| formula | space group | case | method | remark | E_form [eV] |
|---|---|---|---|---|---|
| Ga3Al2BAs6 | P3m1 | neutral Ga antisite on the As site (site 5 of 6), 48-site supercell, all Δμ = 0 relative to the elemental phases | optB88-vdW | doubtful: it includes the strain energy of another functional's geometry | 1.46 |
| In7P2As2Sb3 | I-4m2 | neutral interstitial As, 28-site supercell, all Δμ = 0 relative to the elemental phases | PET-OMat-S (machine-learned potential) | - | 1.77 |
| UPd5Al2 | Fmmm | neutral N interstitial, 32-atom cell, from the pure elements | DFT (LDA) | doubtful: it includes the strain energy of another functional's geometry | -0.49 |
| AgAl6 | I4/mmm | neutral Al monovacancy (site 1 of 3), supercell of 35 atoms, under silver-rich conditions | DFT (PBEsol) | - | 0.72 |
| Sr2PtZn3Ga4 | P-4m2 | neutral Ga monovacancy (site 1 of 3), 30-site supercell, all Δμ = 0 relative to the elemental phases | r²SCAN+SOC | doubtful: it includes the strain energy of another functional's geometry | 0.99 |
| HfMoGe | P31m | neutral Ge monovacancy (next to 3 Hf and 6 Mo), 27-site supercell, all Δμ = 0 relative to the elemental phases | PET-OMat-S (machine-learned potential) | - | 3.19 |
| CSi7 | P-4m2 | neutral Si monovacancy (site 1 of 4), supercell of 32 atoms, under carbon-rich conditions | optB88-vdW | doubtful: it includes the strain energy of another functional's geometry | 2.87 |
| HfZrAs2S2 | C2 | neutral Zr antisite on the Hf site, 30-site supercell, all Δμ = 0 relative to the elemental phases | r²SCAN+D3(BJ)-ATM | doubtful: it includes the strain energy of another functional's geometry | -0.24 |
| NaSr3TaO6 | R-3c | neutral Ta-on-Na antisite, 44-atom cell, from the pure elements | DFT (PBEsol) | - | 3.31 |
| Ga5N4P | R3m | neutral interstitial Ga, 30-site supercell, all Δμ = 0 relative to the elemental phases | DFT (PBEsol) | - | 3.96 |
| MgHf3Pd4 | P4/mmm | neutral Hf monovacancy (site 3 of 3), 32-site supercell, all Δμ = 0 relative to the elemental phases | PET-OMat-S (machine-learned potential) | - | 1.28 |
| Ni2TeSe3 | - | neutral Te monovacancy in a sheet, 36-site supercell, all Δμ = 0 relative to the elemental phases | hybrid DFT (HSE06) | doubtful: it includes the strain energy of another functional's geometry | 0.32 |
| MgCd2Te3 | P3m1 | neutral Cd monovacancy (site 4 of 4), 36-site supercell, all Δμ = 0 relative to the elemental phases | PET-OMat-S (machine-learned potential) | - | 2.38 |
| La2Pt3Zn4In | P-4m2 | neutral Zn antisite on the Pt site (8-fold site), 30-site supercell, all Δμ = 0 relative to the elemental phases | DFT (PBEsol) | - | 0.88 |
| Au4In3Sb | I4/mmm | neutral Au monovacancy (next to 5 In and 1 Sb), 32-site supercell, all Δμ = 0 relative to the elemental phases | DFT (r2SCAN) | - | 0.70 |
| In6AlSb7 | Imm2 | neutral Al antisite on the Sb site (site 4 of 4), 28-site supercell, all Δμ = 0 relative to the elemental phases | DFT (LDA) | doubtful: it includes the strain energy of another functional's geometry | 1.97 |
| RhNiCu2Al4 | Amm2 | neutral Al monovacancy (site 2 of 2), 32-site supercell, all Δμ = 0 relative to the elemental phases | DFT (LDA) | doubtful: it includes the strain energy of another functional's geometry | 2.45 |
| Ta2FeIr2NiZn2 | P-4m2 | neutral Ni monovacancy, 32-site supercell, all Δμ = 0 relative to the elemental phases | PET-OMat-S (machine-learned potential) | - | 1.45 |
| YAg9Bi2 | C2/m | neutral Ag monovacancy (site 1 of 3), 36-site supercell, all Δμ = 0 relative to the elemental phases | hybrid DFT (HSE06) | doubtful: it includes the strain energy of another functional's geometry | 0.18 |
| Hf2RuAl3 | R-3m | neutral Hf monovacancy, 24-site supercell, all Δμ = 0 relative to the elemental phases | N12 | - | 3.28 |
| GaAlBN3 | Cc | neutral Al antisite on the B site, 36-site supercell, all Δμ = 0 relative to the elemental phases | hybrid DFT (HSE06) | - | -0.76 |
| NbNiSn | F-43m | neutral Ni monovacancy, 24-site supercell, all Δμ = 0 relative to the elemental phases | hybrid DFT (HSE06) | doubtful: it includes the strain energy of another functional's geometry | 0.83 |
| Nb5Pt4Cu | P4/mmm | neutral Nb monovacancy (site 3 of 3), 40-site supercell, all Δμ = 0 relative to the elemental phases | DFT (r2SCAN) | - | 2.43 |
| K4OBr2 | I4/mmm | neutral O vacancy, 35-atom cell, from the pure elements | MACE-MPA-0+D3(BJ) (machine-learned potential) | - | 4.75 |